Simulation summary

PET-OMat-S (machine-learned potential) gives Mo2WZrSi8 (P4/mmm) a single-crystal elastic constant C44 of 151.9 GPa, a Hill-averaged Poisson ratio of 0.203, a v_L (polycrystal) of 7.296 km/s, a S-wave velocity of the polycrystalline material of 4.452 km/s and a Debye temperature from elastic wave velocities of 603.1 K.
HSE06 gives Ca3SeC3 (P-6m2) ((0001) in-plane biaxial strain of +1%) a perpendicular strain ε_⊥ along the (0001) normal of -0.276 %.